Calculated properties

We ran LAK on r2SCAN geometries on an O atom (bonded to 1 In and 2 Ga; 3.23 Å from the defect) at an O vacancy holding two H (charge 0; as two H on metals; the missing O was bonded to 3 Ga; nearest metals Ga at 1.9 Å, Ga at 1.9 Å, Ga at 2.1 Å, Ga at 3.1 Å and Ga at 3.6 Å) in amorphous ternary oxide containing indium and gallium in a mole ratio of 1 to 5 (remark: such values missed their lab check; a learned potential made the glass) and found that its NQCC C_Q for ¹⁷O is 4.65 MHz.

When Sb_W substitutional defect in amorphous W36Si14N50 (mean across local environments, one per site) is calculated with r2SCAN (remark: a learned potential made the glass), the net Bader charge of Sb is 1.01 e, the atomic volume of Sb from Bader analysis is 17.6 Å^3, the magnetic moment of Sb is 0 μ_B and the nearest-neighbor distance of Sb is 2.15 Å.

When the Li_Ga–Sn_Ga complex in beta-gallium sesquioxide (charge +1, spin 1, on the Ga site with 4 O at a mean 1.84 Å and the Ga site with 6 O at a mean 2.00 Å, about Cs symmetry, nucleus: Ga with 4 O at 1.82 to 1.86 Å, 3.3 Å from the atom with the most spin) is calculated with DD-PBE0 on HSE06 geometries (remark: the isotropic part lacks core polarization), the isotropic hf interaction constant a of ⁶⁹Ga is -14.3 MHz and the b(⁶⁹Ga) (axial hf term, A∥ = a + 2b) is 0.39 MHz.

We ran LAK on r2SCAN geometries on an O atom (bonded to 3 Ga; 2.69 Å from the defect) at an O vacancy (charge +2; the missing O was bonded to 2 Ga and 1 Zn; nearest metals Zn at 2.1 Å, Ga at 2.4 Å, Ga at 2.6 Å, Ga at 2.9 Å and Ga at 3.2 Å) in amorphous Ga-Zn oxide (Ga:Zn = 5:1) (remark: such values missed their lab check; a learned potential made the glass) and found that its NQCC C_Q for ¹⁷O is 6.29 MHz.

When the etch step (*Si)2SnF2 → the surface without it + SnF2(g) (SnF2 leaving; once the site has reacted with 1 F2; Sn in place of the reacting Si atom) on F-terminated Si(100)-(2×1) (one F per dimer atom) (in-plane cell area of 1.18 nm²) is calculated with RPBE//r2SCAN+rVV10 (remark: r2SCAN+rVV10 missed its lab check on desorption; the product is barely a minimum), the E_des of the gaseous product is 0.11 eV.

We ran r2SCAN ΔSCF on HSE06 geometries on an O atom (bonded to 3 Hf at 1.99 to 2.14 Å; 2.2 Å from the defect's centre; 5.0 Å into the amorphous HfO2 from the other interface) at interstitial H (charge -1; 5.2 Å into the amorphous HfO2 from the interface) in a stack of all-amorphous HfO2-on-SiO2 stack (remark: atoms' shifts narrowly missed their lab check; one small model of the interface; includes a wider rearrangement of the stack) and found that its O 1s BE shift (reference: mean peak position inside the amorphous HfO2, defect absent) is -0.40 eV.

When a Ga atom (bonded to 4 O; 3.64 Å from the defect) at an O vacancy holding two H (charge +2; as one H on metal and a hydroxyl; the missing O was bonded to 2 Ga and 1 Zn; nearest metals Ga at 1.6 Å, Zn at 2.7 Å, Ga at 2.8 Å, Ga at 2.8 Å and Ga at 3.1 Å) in a-InGaZnO (In:Ga:Zn = 1:2:1) is calculated with r2SCAN (remark: not checked against measurements; a learned potential made the glass; without the cell's charged background, about 0.2 eV higher per unit of positive charge; with the core hole its sign may differ), the Ga 1s XPS binding energy shift (initial-state approximation) referenced to the mean of all Ga sites in the defect-free film is 0.00 eV and the initial-state contribution to the Ga 1s binding energy shift, referenced to the same atom with no defect present is -0.30 eV.

When cyclo[CH(SiH)CHCHCHCH] on the Si/Ti-terminated C54 TiSi2(131) surface (a < b < c setting) is calculated with r2SCAN+rVV10//rev-vdW-DF2 (remark: the same calculation in rev-vdW-DF2 missed its lab check; some starts fell apart, so it may be short-lived), the formation energy (gas-phase references: SiH4, CH4, H2) is 4.51 eV.